Relaxed structures from a DFT study of Al on Pt's site at the 1/2⟨110⟩ 60° dislocation in Pt (Fm-3m)

They can include metastable forms and reference structures, such as a clean host or a free molecule. Learned potentials proposed many of the starting structures, and made any amorphous part.

The defect in the dipole's cell (AlPt629), relaxed in PBEsol with the first 414 atoms held:
630
Lattice="42.2779 0 -0.6929 1.1936 27.1104 0.6847 0 0 8.3149" pbc="T T T"
Pt 19.886 1.14 -0.294
Pt 40.86 10.074 -0.264
Pt 42.398 12.442 -0.335
Pt 14.929 1.365 -0.198
Pt 28.166 5.28 -0.194
Pt 23.306 5.441 -0.23
Pt 25.012 7.633 -0.173
Pt 39.349 7.726 -0.17
Pt 36.134 9.88 -0.16
Pt 41.211 3.319 -0.053
Pt 37.839 5.403 -0.083
Pt 29.799 7.508 -0.136
Pt 34.577 7.553 -0.115
Pt 31.403 9.778 -0.118
Pt 26.667 9.852 -0.117
Pt 23.578 12.271 -0.046
Pt 20.491 14.74 0.061
Pt 22.11 16.962 0.119
Pt 6.497 8.136 0.16
Pt 19.104 19.406 0.208
Pt 20.867 21.591 0.25
Pt 3.283 10.302 0.276
Pt 22.611 23.738 0.27
Pt 1.832 7.935 0.397
Pt 19.376 26.111 0.375
Pt 3.902 3.552 0.641
Pt 0.425 5.613 0.55
Pt 2.385 1.282 0.67
Pt 5.384 5.79 0.67
Pt 7.409 1.505 0.841
Pt 22.359 1.022 1.047
Pt 17.409 1.259 1.143
Pt 24.053 3.176 1.091
Pt 12.444 1.446 1.191
Pt 19.124 3.394 1.151
Pt 9.064 3.68 1.159
Pt 30.59 5.237 1.244
Pt 25.738 5.352 1.16
Pt 20.866 5.542 1.173
Pt 15.929 5.752 1.247
Pt 27.405 7.556 1.227
Pt 22.625 7.728 1.214
Pt 41.734 7.829 1.162
Pt 38.498 9.97 1.181
Pt 14.135 3.605 1.255
Pt 35.419 5.313 1.308
Pt 40.266 5.507 1.277
Pt 10.762 5.854 1.346
Pt 32.19 7.507 1.269
Pt 36.963 7.631 1.253
Pt 17.899 7.949 1.26
Pt 13.284 8.148 1.343
Pt 29.034 9.793 1.27
Pt 33.769 9.811 1.255
Pt 24.306 9.941 1.27
Pt 19.616 10.17 1.302
Pt 25.925 12.167 1.324
Pt 42.171 1.156 1.377
Pt 8.763 8.133 1.436
Pt 14.958 10.408 1.369
Pt 21.236 12.392 1.36
Pt 16.558 12.638 1.411
Pt 22.828 14.614 1.423
Pt 2.049 26.11 1.411
Pt 7.009 26.345 1.436
Pt 10.299 10.499 1.458
Pt 11.866 12.784 1.473
Pt 18.149 14.861 1.467
Pt 13.451 15.044 1.499
Pt 8.742 15.061 1.545
Pt 19.773 17.083 1.526
Pt 15.062 17.283 1.539
Pt 10.327 17.362 1.539
Pt 7.154 19.589 1.536
Pt 3.893 21.74 1.505
Pt 8.726 21.892 1.52
Pt 5.439 24.047 1.453
Pt 5.625 10.413 1.583
Pt 7.17 12.741 1.56
Pt 4.032 14.919 1.631
Pt 5.595 17.263 1.58
Pt 21.477 19.298 1.577
Pt 16.719 19.502 1.596
Pt 11.931 19.631 1.558
Pt 13.566 21.857 1.617
Pt 10.327 24.161 1.561
Pt 4.186 8.041 1.68
Pt 0.937 10.184 1.742
Pt 2.468 12.557 1.679
Pt 18.426 21.693 1.653
Pt 20.14 23.853 1.695
Pt 15.229 24.049 1.711
Pt 21.849 25.993 1.715
Pt 11.971 26.372 1.709
Pt 16.908 26.219 1.792
Pt 2.878 5.714 1.933
Pt 1.406 3.435 2.005
Pt 4.893 1.414 2.082
Pt 6.46 3.672 2.175
Pt 42.398 12.442 2.437
Pt 19.886 1.14 2.478
Pt 9.943 1.492 2.474
Pt 21.594 3.28 2.498
Pt 23.306 5.441 2.541
Pt 40.859 10.074 2.507
Pt 14.929 1.365 2.573
Pt 16.637 3.508 2.587
Pt 28.166 5.28 2.577
Pt 18.411 5.65 2.59
Pt 8.079 5.824 2.644
Pt 29.799 7.508 2.636
Pt 25.012 7.633 2.599
Pt 39.349 7.726 2.602
Pt 20.252 7.835 2.617
Pt 36.134 9.88 2.612
Pt 41.211 3.319 2.719
Pt 11.615 3.668 2.662
Pt 37.839 5.403 2.688
Pt 13.394 5.828 2.683
Pt 34.577 7.553 2.657
Pt 15.576 8.061 2.684
Pt 31.403 9.778 2.654
Pt 26.667 9.852 2.654
Pt 21.955 10.049 2.667
Pt 17.285 10.295 2.717
Pt 23.578 12.271 2.726
Pt 11.017 8.177 2.773
Pt 12.629 10.482 2.798
Pt 18.898 12.518 2.77
Pt 14.214 12.732 2.826
Pt 20.491 14.74 2.833
Pt 2.986 23.939 2.84
Pt 4.534 26.236 2.789
Pt 6.497 8.136 2.932
Pt 7.97 10.47 2.898
Pt 9.519 12.784 2.899
Pt 15.803 14.967 2.87
Pt 11.096 15.078 2.904
Pt 22.11 16.962 2.891
Pt 17.423 17.193 2.923
Pt 7.96 17.331 2.938
Pt 12.695 17.344 2.923
Pt 4.767 19.512 2.939
Pt 9.541 19.634 2.925
Pt 6.312 21.83 2.886
Pt 11.142 21.902 2.95
Pt 7.883 24.131 2.87
Pt 9.486 26.403 2.935
Pt 3.283 10.302 3.048
Pt 4.817 12.664 3.001
Pt 6.387 15.004 2.968
Pt 3.231 17.173 3.01
Pt 19.104 19.406 2.98
Pt 14.325 19.58 2.967
Pt 20.867 21.591 3.021
Pt 15.994 21.783 3.035
Pt 22.611 23.738 3.042
Pt 12.779 24.121 3.044
Pt 1.679 14.814 3.077
Pt 17.681 23.958 3.103
Pt 19.376 26.111 3.147
Pt 1.832 7.935 3.169
Pt 14.443 26.308 3.173
Pt 0.425 5.613 3.322
Pt 2.385 1.282 3.441
Pt 3.902 3.552 3.412
Pt 5.385 5.79 3.442
Pt 7.409 1.505 3.613
Pt 22.359 1.022 3.818
Pt 17.409 1.259 3.915
Pt 24.053 3.176 3.863
Pt 19.124 3.394 3.923
Pt 9.064 3.68 3.931
Pt 25.738 5.352 3.931
Pt 20.866 5.543 3.944
Pt 41.734 7.829 3.933
Pt 12.444 1.446 3.963
Pt 14.135 3.605 4.027
Pt 30.59 5.237 4.016
Pt 40.266 5.507 4.048
Pt 15.929 5.752 4.018
Pt 32.19 7.507 4.04
Pt 27.405 7.556 3.998
Pt 36.963 7.631 4.025
Pt 22.625 7.728 3.986
Pt 17.9 7.949 4.032
Pt 29.034 9.793 4.042
Pt 33.769 9.811 4.026
Pt 24.306 9.941 4.042
Pt 38.498 9.97 3.953
Pt 42.171 1.156 4.149
Pt 35.419 5.313 4.079
Pt 10.763 5.854 4.118
Pt 13.284 8.148 4.114
Pt 19.616 10.17 4.074
Pt 14.958 10.408 4.14
Pt 25.925 12.167 4.095
Pt 21.236 12.392 4.132
Pt 8.763 8.133 4.208
Pt 10.299 10.499 4.23
Pt 16.558 12.638 4.183
Pt 11.866 12.784 4.245
Pt 22.828 14.614 4.195
Pt 18.149 14.861 4.239
Pt 5.439 24.047 4.225
Pt 2.049 26.11 4.182
Pt 7.009 26.345 4.208
Pt 7.17 12.741 4.331
Pt 13.451 15.044 4.271
Pt 8.742 15.061 4.316
Pt 19.773 17.083 4.298
Pt 15.062 17.283 4.311
Pt 10.327 17.362 4.311
Pt 21.477 19.298 4.349
Pt 7.153 19.589 4.308
Pt 11.931 19.631 4.33
Pt 3.893 21.74 4.277
Pt 8.726 21.892 4.292
Pt 10.327 24.161 4.332
Pt 5.625 10.413 4.355
Pt 2.468 12.557 4.45
Pt 4.032 14.919 4.403
Pt 5.595 17.263 4.352
Pt 16.719 19.502 4.367
Pt 18.426 21.693 4.425
Pt 13.566 21.857 4.389
Pt 4.186 8.041 4.452
Pt 0.937 10.184 4.514
Pt 20.14 23.853 4.467
Pt 15.229 24.049 4.482
Pt 21.849 25.992 4.487
Pt 11.971 26.372 4.48
Pt 16.908 26.219 4.564
Pt 2.878 5.714 4.705
Pt 1.406 3.435 4.777
Pt 4.894 1.414 4.854
Pt 6.46 3.672 4.947
Pt 19.886 1.14 5.25
Pt 9.943 1.492 5.246
Pt 42.398 12.442 5.208
Pt 14.929 1.365 5.345
Pt 21.594 3.28 5.27
Pt 28.166 5.28 5.349
Pt 23.306 5.441 5.313
Pt 40.859 10.074 5.279
Pt 16.638 3.508 5.359
Pt 11.615 3.668 5.433
Pt 18.412 5.65 5.362
Pt 8.079 5.824 5.416
Pt 29.799 7.508 5.408
Pt 25.012 7.633 5.37
Pt 34.577 7.553 5.428
Pt 39.349 7.726 5.373
Pt 20.252 7.835 5.389
Pt 31.403 9.778 5.425
Pt 26.667 9.852 5.426
Pt 36.134 9.88 5.384
Pt 21.955 10.049 5.439
Pt 41.211 3.319 5.491
Pt 37.839 5.403 5.46
Pt 13.394 5.828 5.455
Pt 15.576 8.061 5.456
Pt 11.017 8.177 5.545
Pt 17.285 10.295 5.489
Pt 23.578 12.271 5.498
Pt 18.898 12.518 5.542
Pt 12.629 10.482 5.569
Pt 14.214 12.732 5.597
Pt 20.491 14.74 5.604
Pt 15.803 14.967 5.641
Pt 2.986 23.939 5.612
Pt 7.883 24.131 5.642
Pt 4.534 26.236 5.56
Pt 6.497 8.136 5.703
Pt 7.97 10.47 5.67
Pt 9.519 12.784 5.67
Pt 6.387 15.004 5.739
Pt 11.096 15.078 5.675
Pt 22.11 16.962 5.663
Pt 17.423 17.193 5.695
Pt 7.96 17.331 5.71
Pt 12.695 17.344 5.695
Pt 4.767 19.512 5.711
Pt 9.541 19.634 5.697
Pt 14.325 19.58 5.739
Pt 6.312 21.83 5.658
Pt 11.142 21.902 5.722
Pt 9.486 26.403 5.706
Pt 3.283 10.302 5.819
Pt 4.817 12.664 5.772
Pt 1.679 14.814 5.848
Pt 3.231 17.173 5.782
Pt 19.104 19.406 5.751
Pt 20.867 21.591 5.793
Pt 15.994 21.783 5.807
Pt 22.61 23.738 5.813
Pt 12.779 24.121 5.815
Pt 1.832 7.935 5.94
Pt 17.68 23.958 5.875
Pt 19.376 26.111 5.919
Pt 14.443 26.308 5.944
Pt 0.425 5.613 6.093
Pt 2.385 1.282 6.213
Pt 3.902 3.552 6.184
Pt 5.385 5.79 6.213
Pt 7.409 1.505 6.384
Pt 22.359 1.022 6.59
Pt 24.053 3.176 6.634
Pt 17.409 1.259 6.687
Pt 12.444 1.446 6.735
Pt 19.124 3.394 6.695
Pt 9.064 3.68 6.702
Pt 25.738 5.352 6.703
Pt 20.866 5.543 6.716
Pt 41.734 7.829 6.705
Pt 38.498 9.97 6.725
Pt 14.135 3.605 6.798
Pt 30.59 5.237 6.788
Pt 40.266 5.507 6.82
Pt 15.929 5.752 6.79
Pt 32.19 7.507 6.812
Pt 27.405 7.556 6.77
Pt 36.963 7.631 6.797
Pt 22.625 7.728 6.758
Pt 17.9 7.949 6.803
Pt 29.034 9.793 6.814
Pt 33.769 9.811 6.798
Pt 24.306 9.941 6.814
Pt 19.616 10.17 6.846
Pt 42.171 1.156 6.921
Pt 35.419 5.313 6.851
Pt 10.762 5.854 6.889
Pt 13.284 8.148 6.886
Pt 14.958 10.408 6.912
Pt 25.925 12.167 6.867
Pt 21.236 12.392 6.904
Pt 8.763 8.133 6.98
Pt 10.299 10.499 7.002
Pt 16.558 12.638 6.954
Pt 11.866 12.784 7.017
Pt 22.828 14.614 6.966
Pt 18.149 14.861 7.011
Pt 13.451 15.044 7.042
Pt 3.893 21.74 7.048
Pt 5.439 24.047 6.996
Pt 2.049 26.11 6.954
Pt 7.009 26.345 6.979
Pt 5.625 10.413 7.126
Pt 7.17 12.741 7.103
Pt 8.742 15.061 7.088
Pt 19.773 17.083 7.07
Pt 5.595 17.263 7.123
Pt 15.062 17.283 7.083
Pt 10.327 17.362 7.083
Pt 21.477 19.298 7.12
Pt 16.719 19.502 7.139
Pt 7.153 19.589 7.08
Pt 11.931 19.631 7.101
Pt 8.726 21.892 7.063
Pt 10.327 24.161 7.104
Pt 4.186 8.041 7.224
Pt 2.468 12.557 7.222
Pt 4.032 14.919 7.174
Pt 18.426 21.693 7.196
Pt 13.566 21.857 7.16
Pt 20.14 23.853 7.239
Pt 0.937 10.184 7.286
Pt 15.229 24.049 7.254
Pt 21.849 25.992 7.259
Pt 16.908 26.219 7.336
Pt 11.971 26.372 7.252
Pt 1.406 3.435 7.549
Pt 2.878 5.714 7.477
Pt 4.893 1.414 7.625
Pt 6.46 3.672 7.718
Pt 9.943 1.492 8.018
Pt 21.594 3.28 8.042
Pt 16.637 3.508 8.131
Pt 18.411 5.65 8.134
Pt 11.615 3.668 8.205
Pt 8.079 5.824 8.187
Pt 13.393 5.828 8.227
Pt 20.252 7.835 8.16
Pt 15.576 8.061 8.227
Pt 21.955 10.049 8.211
Pt 11.017 8.177 8.317
Pt 17.285 10.295 8.261
Pt 12.629 10.482 8.341
Pt 18.898 12.518 8.314
Pt 4.533 26.236 8.332
Pt 7.97 10.47 8.442
Pt 14.214 12.732 8.369
Pt 9.519 12.784 8.442
Pt 15.803 14.967 8.413
Pt 11.096 15.078 8.447
Pt 6.312 21.83 8.429
Pt 2.986 23.939 8.384
Pt 7.883 24.131 8.414
Pt 4.817 12.664 8.544
Pt 6.387 15.004 8.511
Pt 17.423 17.193 8.467
Pt 7.96 17.331 8.482
Pt 12.695 17.344 8.467
Pt 4.767 19.512 8.483
Pt 9.541 19.634 8.468
Pt 14.325 19.58 8.511
Pt 11.142 21.902 8.493
Pt 9.485 26.403 8.478
Pt 1.679 14.814 8.62
Pt 3.231 17.173 8.554
Pt 15.994 21.783 8.578
Pt 17.68 23.958 8.647
Pt 12.779 24.121 8.587
Pt 14.443 26.308 8.716
Pt 24.828 0.913 -0.368
Pt 29.763 0.759 -0.266
Pt 26.504 3.084 -0.283
Pt 39.259 14.589 -0.261
Pt 37.697 12.224 -0.212
Pt 31.403 2.978 -0.134
Pt 33.005 5.25 -0.098
Pt 28.277 12.091 -0.078
Pt 32.986 12.086 -0.124
Pt 29.861 14.35 -0.053
Pt 34.556 14.409 -0.14
Pt 34.718 0.799 -0.019
Pt 39.685 1.032 0.01
Pt 36.29 3.098 -0.033
Pt 25.169 14.496 0.01
Pt 31.437 16.656 -0.04
Pt 26.77 16.728 0.051
Pt 28.44 18.99 0.078
Pt 30.997 21.278 0.077
Pt 23.827 19.183 0.161
Pt 25.8 21.382 0.171
Pt 27.602 23.525 0.167
Pt 29.299 25.68 0.248
Pt 32.658 23.435 0.314
Pt 24.327 25.874 0.277
Pt 34.315 25.626 0.592
Pt 36.342 21.347 0.748
Pt 39.338 25.861 0.742
Pt 37.808 23.596 0.764
Pt 42.795 23.824 0.775
Pt 41.3 21.533 0.858
Pt 27.292 0.822 1.033
Pt 39.894 19.212 1.015
Pt 40.049 12.33 1.114
Pt 41.607 14.703 1.06
Pt 38.442 16.841 1.141
Pt 28.953 3.016 1.159
Pt 35.34 12.139 1.223
Pt 36.911 14.475 1.189
Pt 35.227 18.995 1.25
Pt 32.243 0.739 1.267
Pt 33.846 3.012 1.322
Pt 30.633 12.062 1.289
Pt 32.21 14.367 1.291
Pt 33.754 16.69 1.285
Pt 37.2 0.912 1.398
Pt 38.747 3.204 1.352
Pt 27.514 14.404 1.366
Pt 29.102 16.654 1.391
Pt 30.709 18.96 1.414
Pt 24.442 16.838 1.475
Pt 26.149 19.074 1.508
Pt 28.319 21.305 1.514
Pt 33.685 21.318 1.546
Pt 2.38 19.418 1.587
Pt 23.317 21.483 1.602
Pt 30.122 23.456 1.553
Pt 25.096 23.625 1.604
Pt 26.81 25.765 1.622
Pt 0.868 17.071 1.682
Pt 31.79 25.648 1.769
Pt 35.275 23.471 2.032
Pt 36.836 25.737 2.102
Pt 41.838 25.986 2.119
Pt 38.852 21.432 2.246
Pt 40.323 23.709 2.176
Pt 42.273 19.315 2.33
Pt 24.828 0.913 2.404
Pt 40.79 16.962 2.446
Pt 29.757 0.775 2.506
Pt 26.504 3.085 2.489
Pt 39.261 14.587 2.511
Pt 37.54 19.101 2.505
Pt 31.406 2.982 2.639
Pt 32.985 12.083 2.647
Pt 37.697 12.222 2.56
Pt 34.558 14.396 2.632
Pt 36.099 16.726 2.603
Pt 36.293 3.098 2.738
Pt 33.005 5.251 2.673
Pt 28.278 12.093 2.694
Pt 29.863 14.355 2.718
Pt 31.432 16.646 2.731
Pt 32.96 19.024 2.749
Pt 34.724 0.803 2.752
Pt 39.687 1.034 2.781
Pt 25.169 14.496 2.782
Pt 26.769 16.727 2.822
Pt 28.438 18.986 2.849
Pt 23.826 19.183 2.933
Pt 31.02 21.284 2.853
Pt 25.793 21.383 2.947
Pt 1.465 21.638 2.91
Pt 27.603 23.526 2.942
Pt 29.297 25.682 3.022
Pt 24.327 25.874 3.049
Pt 32.704 23.438 3.099
Pt 34.325 25.642 3.362
Pt 36.358 21.352 3.523
Pt 37.838 23.598 3.541
Pt 42.802 23.826 3.548
Pt 39.35 25.866 3.513
Pt 41.313 21.533 3.629
Pt 27.292 0.825 3.806
Pt 41.607 14.704 3.832
Pt 39.893 19.212 3.788
Pt 28.954 3.017 3.933
Pt 40.049 12.33 3.886
Pt 38.442 16.844 3.912
Pt 32.25 0.742 4.038
Pt 35.341 12.135 3.997
Pt 36.911 14.474 3.958
Pt 35.226 19.005 4.022
Pt 33.848 3.014 4.094
Pt 38.749 3.206 4.124
Pt 30.632 12.062 4.06
Pt 27.514 14.403 4.138
Pt 32.209 14.358 4.064
Pt 33.76 16.669 4.06
Pt 37.206 0.914 4.171
Pt 29.098 16.653 4.164
Pt 24.441 16.838 4.247
Pt 30.701 18.962 4.183
Pt 26.15 19.074 4.28
Pt 28.357 21.311 4.277
Pt 30.156 23.463 4.322
Pt 2.38 19.418 4.359
Pt 23.325 21.485 4.376
Pt 25.102 23.627 4.378
Pt 26.812 25.767 4.394
Pt 0.868 17.071 4.454
Pt 33.729 21.315 4.471
Pt 31.803 25.65 4.525
Pt 35.302 23.495 4.794
Pt 40.323 23.708 4.949
Pt 36.851 25.743 4.874
Pt 41.838 25.986 4.892
Pt 38.855 21.432 5.017
Pt 42.271 19.317 5.103
Pt 24.829 0.913 5.176
Pt 40.79 16.962 5.217
Pt 29.768 0.761 5.279
Pt 26.505 3.085 5.261
Pt 37.697 12.224 5.332
Pt 39.259 14.589 5.283
Pt 37.532 19.11 5.283
Pt 31.406 2.98 5.41
Pt 33.005 5.251 5.445
Pt 32.986 12.083 5.42
Pt 34.556 14.401 5.404
Pt 36.1 16.722 5.373
Pt 34.726 0.805 5.525
Pt 36.293 3.099 5.51
Pt 28.277 12.092 5.466
Pt 29.863 14.352 5.49
Pt 31.429 16.641 5.504
Pt 32.95 19.008 5.519
Pt 39.688 1.033 5.552
Pt 25.169 14.496 5.553
Pt 26.769 16.727 5.595
Pt 28.439 18.988 5.619
Pt 31.033 21.278 5.623
Pt 23.829 19.184 5.704
Pt 25.819 21.386 5.717
Pt 1.465 21.638 5.684
Pt 27.617 23.528 5.709
Pt 29.305 25.686 5.789
Pt 24.328 25.875 5.821
Pt 32.724 23.416 5.899
Pt 34.33 25.643 6.137
Pt 36.284 21.345 6.299
Pt 37.798 23.581 6.318
Pt 42.795 23.824 6.32
Pt 39.34 25.859 6.287
Pt 41.299 21.533 6.404
Pt 27.295 0.822 6.577
Pt 41.607 14.704 6.604
Pt 39.891 19.212 6.558
Pt 28.954 3.013 6.703
Pt 40.049 12.331 6.657
Pt 36.91 14.477 6.732
Pt 38.441 16.845 6.682
Pt 32.246 0.735 6.812
Pt 30.633 12.061 6.832
Pt 35.34 12.14 6.768
Pt 32.209 14.365 6.838
Pt 33.752 16.693 6.842
Pt 35.225 19.005 6.797
Pt 37.207 0.917 6.942
Pt 33.846 3.012 6.866
Pt 38.748 3.204 6.895
Pt 27.514 14.403 6.909
Pt 29.1 16.652 6.938
Pt 24.441 16.838 7.018
Pt 30.702 18.956 6.959
Pt 28.364 21.308 7.05
Pt 26.15 19.073 7.051
Pt 2.379 19.418 7.131
Al 33.678 21.318 7.127
Pt 23.324 21.484 7.145
Pt 30.132 23.46 7.089
Pt 25.101 23.627 7.146
Pt 0.868 17.071 7.225
Pt 26.813 25.766 7.165
Pt 31.8 25.63 7.298
Pt 35.212 23.433 7.575
Pt 36.836 25.741 7.643
Pt 40.308 23.707 7.718
Pt 41.834 25.985 7.663
Pt 38.832 21.432 7.784
Pt 42.27 19.316 7.874
Pt 40.789 16.962 7.989
Pt 37.538 19.097 8.048
Pt 36.1 16.724 8.148
Pt 32.967 19.157 8.269
Pt 1.461 21.638 8.454
